Calculated properties

BeGaHfN3 (Cc) by an optimally tuned hybrid (PBE-based, with a spin-orbit correction) -> computed lowest direct band gap minus fundamental band gap from the optimally tuned hybrid 0.37 eV
Ge2SeS (R3m) by r2SCAN, over all directions -> CBM effective mass 0.26 mₑ